DFT results

crystal	space group	method	permittivity at 633 nm (ε1)	permittivity at 633 nm (ε2)
orthorhombic DyPdAl	Pnma, #62	r²SCAN	-3.3	18
orthorhombic Y2FeB6	Pbam, #55	r²SCAN	8.5	18
tetragonal Zr2PdH2	I4/mmm, #139	r²SCAN	-4.0	9.2
tetragonal Y3Ir2In	P4/mmm, #123	r²SCAN	-3.1	14